DFT results

## clean m-HfO2(001), surface Hf atom (bonded to 6 O, and to O of the adsorbate; 1.1 Å below the adsorbate-free surface's top heavy atom) beside intact adsorbed acetylacetone (enol), coverage 0.95 × 10¹⁴ cm⁻²
r²SCAN on r²SCAN+rVV10 geometries results
remark: the surface is metastable, as it has a lower form; at best metastable, as a reacted form is lower; a bond of the surface opens
Bader charge of Hf (ground state): 2.63 e
Bader charge of Hf (with the core hole, counting its charge): 2.77 e